Simulation summary

A (100) film of LaPdGe2Si (about 11 Å thick (on the ordered crystal's own axes)) was studied in r²SCAN, where its density of states within about 0.2 eV of the Fermi level equals 0.353 states/eV per atom.
CaAg$_{2}$Zn$_{2}$ (No. 139) was studied in r2SCAN+D3(BJ), where its density of states within about 0.2 eV of the Fermi level equals 0.412 states/eV per atom.
Mn$_{3}$Co$_{4}$Ga(100) surface (No. 139) (4.0 Å thick film) was studied in r²SCAN, where its density of states within about 0.2 eV of the Fermi level equals 0.732 states/eV per atom, its spin polarisation near the Fermi level equals -43.81 % and its largest spin moment on one atom equals 4.121 μB.
Within LDA, Pt$_{2}$Cu (No. 63) is found to have a density of states within about 0.2 eV of the Fermi level of 0.987 states/eV per atom.